Calculated properties

* Pd3Be [Cmcm], (010) top surface, current along [100], single crystal with fully diffuse surfaces: r2SCAN + a Boltzmann size-effect model (remark: not checked against measurements; its bulk resistivity comes from a calculation that missed its lab check) square-wire resistivity at 295 K and 5 nm linewidth 10.6 μΩ cm, square-wire resistivity at 295 K and 10 nm linewidth 7.49 μΩ cm, square-wire resistivity at 295 K and 20 nm linewidth 5.78 μΩ cm
* Ca2Pt2Cd [Immm], monocrystalline with (001) top facet, current flow along [100], zero surface specularity: r2SCAN + a Boltzmann size-effect model (remark: not checked against measurements; its bulk resistivity comes from a calculation that missed its lab check) square-wire resistivity at 295 K and 5 nm linewidth 26.4 μΩ cm, square-wire resistivity at 295 K and 10 nm linewidth 17.4 μΩ cm, square-wire resistivity at 295 K and 20 nm linewidth 12.9 μΩ cm
* LuCu2 [Imma], monocrystalline with (111) top facet, current flow along [1-10], zero surface specularity: r2SCAN + a Boltzmann size-effect model (remark: not checked against measurements; its bulk resistivity comes from a calculation that missed its lab check) square-wire resistivity at 295 K and 5 nm linewidth 48.9 μΩ cm, square-wire resistivity at 295 K and 10 nm linewidth 33.3 μΩ cm, square-wire resistivity at 295 K and 20 nm linewidth 25.6 μΩ cm
* CaAu2 [Imma], Fuchs–Sondheimer p = 0, no grain-boundary scattering, averaged over orientations: RPBE + a Boltzmann size-effect model (remark: not checked against measurements; its bulk resistivity comes from a calculation that missed its lab check) square-wire resistivity at 295 K and 5 nm linewidth 51.9 μΩ cm, square-wire resistivity at 295 K and 10 nm linewidth 34.0 μΩ cm, square-wire resistivity at 295 K and 20 nm linewidth 25.0 μΩ cm, square-wire resistivity at 295 K and 50 nm linewidth 19.8 μΩ cm
* Nb5B6 [Cmmm], (110) top surface, current along [001], single crystal, fully diffuse surfaces, setting with a < b: r2SCAN + a Boltzmann size-effect model (remark: not checked against measurements; its bulk resistivity comes from a calculation that missed its lab check) square-wire resistivity at 295 K and 5 nm linewidth 43.4 μΩ cm, square-wire resistivity at 295 K and 10 nm linewidth 28.5 μΩ cm, square-wire resistivity at 295 K and 20 nm linewidth 20.8 μΩ cm